rhombohedral ScBi<sub>3</sub>O<sub>6</sub> (space group No. 148), (10-11) surface plane; r2SCAN meta-GGA; surface energy: 0.48 J m⁻²
cubic Ga<sub>4</sub>Mn (space group No. 229), (321) surface plane; r2SCAN meta-GGA; surface energy: 1.15 J m⁻²
orthorhombic FeMo<sub>5</sub>Ta<sub>6</sub> (space group No. 71), (001) surface plane; r2SCAN meta-GGA; surface energy: 2.83 J m⁻²
hexagonal Bi<sub>3</sub>Pt<sub>2</sub> (space group No. 194), (10-10) surface plane; r2SCAN meta-GGA; surface energy: 0.51 J m⁻²
orthorhombic PdNi<sub>2</sub>P (space group No. 63), (112) surface plane, no spin; r2SCAN meta-GGA; surface energy: 1.60 J m⁻²
orthorhombic CoSc<sub>5</sub> (space group No. 63), (021) surface plane; r2SCAN meta-GGA (remark: perhaps lowered by a distortion); surface energy: 1.12 J m⁻²
orthorhombic Be<sub>2</sub>MgSe<sub>3</sub> (space group No. 36), (110) surface plane; r2SCAN meta-GGA; surface energy: 0.45 J m⁻²
wurtzite cadmium sulphide, (10-10) surface plane; r²SCAN+rVV10; surface energy: 0.54 J m⁻²
triclinic AlSrSi<sub>5</sub>O<sub>2</sub>N<sub>7</sub> (space group No. 1), (110) surface plane; r2SCAN meta-GGA (remark: may be polar); surface energy: 2.09 J m⁻²
orthorhombic MnZn<sub>4</sub>Se<sub>4</sub>S (space group No. 44), (100) surface plane; r2SCAN meta-GGA; surface energy: 0.47 J m⁻²
orthorhombic arsenic pentaselenide (space group No. 43), (111) surface plane; r2SCAN meta-GGA (remark: perhaps lowered by a distortion); surface energy: 0.22 J m⁻²
K₂TiS₃(311̄) surface (space group No. 15); r2SCAN meta-GGA; surface energy: 0.23 J m⁻²
orthorhombic V<sub>3</sub>Si<sub>2</sub>O<sub>8</sub> (space group No. 64), (001) surface plane; r2SCAN meta-GGA; surface energy: 2.04 J m⁻²
Th2Cu2Sn (space group P4/mbm), (201) surface; r²SCAN+rVV10; surface energy: 1.38 J m⁻²
monoclinic Al<sub>11</sub>O<sub>15</sub>N (space group No. 8), (010) surface plane; r²SCAN+rVV10; surface energy: 2.15 J m⁻²
Mg2RhCu3 (space group R-3m), (21-31) surface; r2SCAN meta-GGA; surface energy: 1.53 J m⁻²